Calculated properties

cupric telluride in P4/nmm
functional: r²SCAN+rVV10
real part of the dielectric constant at a wavelength of 633 nm: -6.8
ε″(633 nm): 4.5

mercury(II) telluride in F-43m
functional: r²SCAN+rVV10
real part of the dielectric constant at a wavelength of 633 nm: 11
ε″(633 nm): 14

Y6Ga2Al in Immm
functional: r²SCAN
DOS at E_F: 0.43 per eV per atom

Bi6CoO8(SO4)2 in C2
functional: r²SCAN+U
elastic stiffness constant C46: -2.6 GPa

BaMgAg3 in P6_3/mmc
functional: r²SCAN
ρλ along the worst axis: 20.0 ×10⁻¹⁶ Ω m²

CuAl in Cmcm
functional: r²SCAN
⟨V_Bader⟩(Cu): 18.3 Å³
⟨V_Bader⟩(Al): 8.3 Å³

MgPt5Ag2 in I4/mmm
functional: r²SCAN
DOS at E_F: 0.84 per eV per atom

CrTeS4 in P2/m
functional: r²SCAN+rVV10
K_0: 39 GPa

Y6In2Al in P-62m
functional: r²SCAN
average net Bader charge per Y atom: 1.22 e
average net Bader charge per In atom: -2.33 e
average net Bader charge per Al atom: -2.67 e

Ba2MgPd4Sn3 in P-4m2
functional: r²SCAN
Mg NQCC (absolute value): 6.55 MHz
highest NQR transition frequency for Mg: 1.97 MHz

C22H10N8PtS8 in P-1
functional: r²SCAN+rVV10
effective mass of holes at an angle of 4° to [1−10]: 1.6 mₑ
hole eff. mass (21° from a): 19 mₑ

Ba3Au2Sn4 in C2/m
functional: r²SCAN
spectral position of the reflectivity minimum: 470 nm
reflectivity at the dip wavelength: 38 %

CaWO4 in I41/a
functional: r²SCAN
band gap pressure coefficient: -7.9 meV/GPa
calculated band gap volume deformation potential: 0.66 eV
calculated dE_g^dir/d ln V: 0.66 eV
bulk modulus −V(∂P/∂V): 84.3 GPa
measured: pressure slope of the gap -2.1 meV/GPa (scheelite, direct gap), bulk modulus 78 GPa

Ca2CrSbO6 in P2_1/c
functional: r²SCAN+U
elastic stiffness constant C11: 289 GPa
elastic stiffness constant C12: 130 GPa
elastic stiffness constant C13: 106 GPa
elastic stiffness constant C22: 304 GPa
elastic stiffness constant C23: 102 GPa
elastic stiffness constant C33: 321 GPa

LaAu4Cd2 in I4/mmm
functional: r²SCAN
per-atom electron population of the occupied La(5d) states: 2.4
DOS-weighted average of E − E_F over occupied La 5d states: -2.96 eV
per-atom electron population of the occupied La(4f) states: 0.2
DOS-weighted average of E − E_F over occupied La 4f states: -2.42 eV
per-atom electron population of the occupied Au(5d) states: 9.7
DOS-weighted average of E − E_F over occupied Au 5d states: -4.66 eV

AuTiS2 in R-3m
functional: r²SCAN
S NQCC (absolute value): 11.4 MHz
highest NQR transition frequency for S: 5.69 MHz

Ca2ScS3 in P-3m1
functional: r²SCAN
Sc–S nearest-neighbor distance: 2.67 Å
Ca–S nearest-neighbor distance: 2.79 Å

TiTa6Mo2 in C2/m
functional: r²SCAN
⟨V_Bader⟩(Ti): 11.2 Å³
⟨V_Bader⟩(Ta): 17.8 Å³
⟨V_Bader⟩(Mo): 19.2 Å³

Ta2RhS6 in C2/m
functional: r²SCAN+rVV10
mean imaginary dielectric constant ε₂ due to interband transitions at wavelengths of 800 to 2500 nm: 6.7

NiV2S4 in C2/m
functional: r²SCAN
ω_p: 1.15 eV
Fermi velocity v_F (rms): 1.97 ×10⁵ m/s
product of electrical resistivity ρ and carrier mean free path λ: 76.2 ×10⁻¹⁶ Ω m²
minimum plasma frequency: 0.77 eV
largest intraband plasma frequency: 1.62 eV
ρλ product along the best axis: 39.3 ×10⁻¹⁶ Ω m²

Li2PbTa2O7 in I4/mmm
functional: r²SCAN
K/μ: 1.47
longitudinal sound velocity v_L: 5.32 km/s
transverse acoustic velocity: 3.18 km/s
Debye velocity: 3.52 km/s
Debye temperature θ_D: 460 K
lower limit of lattice thermal conductivity: 1.2 W m-1 K-1

Zr2RhZn2In6 in P4/mmm
functional: r²SCAN
Zr-4d N(E_F) per eV per Zr atom: 0.70
Rh-4d N(E_F) per eV per Rh atom: 0.42
Zn-3d N(E_F) per eV per Zn atom: 0.009
In-5s N(E_F) per eV per In atom: 0.023
In-5p N(E_F) per eV per In atom: 0.19

LiMgAlF6 in P321
functional: r²SCAN
energy spacing of the two uppermost valence bands: 0.00 eV

Ca3OsN3 in P6_3/m
functional: r²SCAN
⟨V_Bader⟩(Ca): 13.7 Å³
⟨V_Bader⟩(Os): 21.8 Å³
⟨V_Bader⟩(N): 17.4 Å³

KBa2PaS5 in Immm
functional: HSE06
calculated minimum vertical gap between the valence and conduction bands: 2.62 eV
calculated band gap in the presence of spin-orbit coupling: 2.40 eV
calculated smallest direct gap including spin–orbit coupling (SOC): 2.49 eV

SrIn4Se7 in Pmn2_1
functional: r²SCAN+rVV10
electron mass parallel to the a-axis: 0.18 mₑ
electron effective mass along the b axis: 0.22 mₑ
m_e* along c: 0.24 mₑ

LaZnGa in P6_3/mmc
functional: r²SCAN
ω_p: 2.81 eV
Fermi velocity v_F (rms): 4.50 ×10⁵ m/s
product of electrical resistivity ρ and carrier mean free path λ: 31.1 ×10⁻¹⁶ Ω m²
minimum plasma frequency: 2.08 eV
largest intraband plasma frequency: 3.12 eV
ρλ product along the best axis: 28.3 ×10⁻¹⁶ Ω m²

Tb7IrBr12 in R-3
functional: r²SCAN+rVV10
remark: 4f levels left out
convex hull distance ΔE_hull: 4 meV atom⁻¹
theoretical density: 6.02 g/cc
ΔE_f with SOC: -1.876 eV per atom

Ca13Rh2 in P-1
functional: r²SCAN
DOS at E_F: 0.87 per eV per atom

KDy2Cl7 in P2_1/c
functional: HSE06
remark: 4f levels left out
calculated minimum vertical gap between the valence and conduction bands: 5.85 eV

Fr2ZnFe(CN)6 in Fm-3m
functional: r²SCAN
r2SCAN band gap without spin-orbit coupling: 4.64 eV

RbCd2ScBr8 in C2/m
functional: r²SCAN+rVV10 shifted to the HSE06 gap
long-wavelength index of refraction: 1.87
ε_inf: 3.51
real refractive index (589 nm): 1.93
birefringence in the long-wavelength limit: 0.052
birefringence (λ = 589 nm): 0.054
Abbe coefficient: 21